Simulation summary

r²SCAN+U predicts that trigonal RhMn₂Sr₃O₉ in P-3m1 has an absorption of a small sphere in water (400 to 700 nm) of 19 μm²/μm³ and an absorption of a small sphere in water (700 to 1350 nm) of 15 μm²/μm³. r2SCAN meta-GGA predicts that rhombohedral Ga₂Ag₄Ca in R-3m has an absorption of a small sphere in water (400 to 700 nm) of 36 μm²/μm³ and an absorption of a small sphere in water (700 to 1350 nm) of 2.4 μm²/μm³. r2SCAN meta-GGA gives CaZrTaIr2 in I-4m2 an absorption of a small sphere in water (400 to 700 nm) of 14 μm²/μm³ and an absorption of a small sphere in water (700 to 1350 nm) of 7.8 μm²/μm³. r2SCAN meta-GGA gives ZrFe4Zn8 in I4/mmm an absorption of a small sphere in water (400 to 700 nm) of 14 μm²/μm³ and an absorption of a small sphere in water (700 to 1350 nm) of 4.8 μm²/μm³.